When a substitutional vanadium impurity at the Sb site in BiSbTe3 [P2/m] (ordered alloy) is calculated with r²SCAN+rVV10, the Bader charge of the V atom (defect charge 0) is 1.17 e and the Bader charge of the V atom (defect charge -1) is 1.07 e.